Simulation summary

one O atom on free-standing monolayer 1H-MoS2 with O in place of one S of the upper face by RPBE-D3(0) on r²SCAN+rVV10 geometries (remark: r2SCAN+rVV10 missed the one such barrier measured; bonds of the sheet break open; the atom probably desorbs more easily than it passes; changing places with one of the sheet's atoms may be far easier; partly strain, at r2SCAN+rVV10's lattice constant) => barrier to pass through the sheet from where it lands (from above) 3.73 eV, barrier to pass through the sheet from where it lands (from below) 3.76 eV